At the r²SCAN+rVV10 level, a freestanding (101)-oriented Hf0.5Zr0.5O2 thin film 8 cation layers thick, cut from the ferroelectric orthorhombic Pca2_1 phase ([001] polar axis, layer-by-layer Hf/Zr ordering, peroxide-type O adsorption on both faces (3 added O per face per 37 Å²)) (remark: not checked against measurements) shows a relaxation of the metal-layer spacing d_7,8 compared with the bulk crystal (first layer on the positive side of the polarization) of -2.6 %.